First-principles data

We ran PBE on monoclinic Mo$_{3}$HfN$_{4}$ [#12] (uniaxial strain ∥ [100]: +3.6%) and found that its calculated electronic band gap is 0.00 eV.
When trigonal CdMgS$_{2}$ [#156] (uniaxial strain ∥ [11$\bar{2}$0]: -2%) is calculated with PBE0@PBE, the calculated electronic band gap is 3.63 eV.
When orthorhombic TiHfO$_{2}$S$_{2}$ [#65] (external pressure of 4 GPa) is calculated with MACE-MPA-0 (machine-learned potential), the V/N is 15.2 A^3/atom.
We ran LDA on tetragonal silver gallium disulfide (AgGaS$_{2}$) [#115] (remark: doubtful: it includes the strain energy of another functional's geometry) and found that its total-energy difference E − E(ordered I$\bar{4}$2d) is 30.18 meV per atom.
When tetragonal MoSiC$_{2}$ [#115] is calculated with r2SCAN, the V/N is 11.8 A^3/atom.
We ran PBEsol on trigonal Sn$_{2}$Ge$_{5}$Si [#156] and found that its formation energy from the elements is 0.08 eV atom⁻¹.
We ran HSE06@PBE on a 2D sheet of moly disulfide (MoS$_{2}$) and found that its calculated electronic band gap is 2.33 eV.
When antiperovskite silver sulfoiodide [#221] is calculated with GW (G0W0@LDA), the calculated direct gap E$_{g}$,dir is 1.823 eV. Experimentally, Ag3SI (α, Im-3m) has an optical gap of 1.47 eV (298 K, quenched, photoacoustic spectroscopy).